Calculated properties

Dion–Jacobson layered perovskite CsLaNb<sub>2</sub>O<sub>7</sub>, (001) slab / r2SCAN+rVV10 / surface energy 0.41 J/m2
monoclinic Ta<sub>4</sub>C<sub>3</sub> (space group C2/m, No. 12), (31-1) slab / r²SCAN / surface energy 2.07 J/m2
La3CS2 (space group Fddd), (102) surface / r²SCAN / surface energy 0.79 J/m2
rhombohedral HgNiF<sub>6</sub> (space group R-3, No. 148), (01-15) slab, no spin / r2SCAN+U (remark: perhaps lowered by a distortion) / surface energy 0.57 J/m2
Sc2Ge2O7 (space group Fd-3m), (110) surface / r2SCAN+rVV10 / surface energy 1.80 J/m2
orthorhombic NaZnSb<sub>2</sub> (space group Pmmn, No. 59), (013) slab / r2SCAN+rVV10 / surface energy 0.46 J/m2
tetragonal Zr<sub>5</sub>Si<sub>3</sub> (space group I4/mcm, No. 140), (001) slab / r²SCAN / surface energy 1.80 J/m2
hexagonal Mg<sub>6</sub>GaGe<sub>2</sub> (space group P-62m, No. 189), (10-12) slab / r2SCAN+rVV10 (remark: perhaps lowered by a distortion) / surface energy 0.97 J/m2
Nb6AlSn (space group Pm-3), (111) surface / r²SCAN / surface energy 1.99 J/m2
Ta4W3Ru (space group Pmmm), (001) surface / r²SCAN / surface energy 2.95 J/m2
La2Ni2Te (space group P-6m2), (10-11) surface, no spin / r2SCAN+rVV10 / surface energy 1.04 J/m2
monoclinic BaCu<sub>3</sub>As<sub>2</sub> (space group C2/m, No. 12), (20-1) slab / r²SCAN / surface energy 0.59 J/m2